Computed values

[LAK on r2SCAN geometries] melt-quenched amorphous InGaZnO4 (quench rate 3 K/ps), O atom (bonded to 4 Zn; 3.95 Å from the defect) at an O vacancy (charge +2; the missing O was bonded to 2 In, 1 Ga and 1 Zn; nearest metals In at 2.0 Å, Zn at 2.1 Å, Ga at 2.3 Å, In at 2.8 Å and In at 2.8 Å) (remark: such values missed their lab check; a learned potential made the glass; includes a lasting rearrangement of the glass): C_Q (e²qQ/h) of ¹⁷O = 1.43 MHz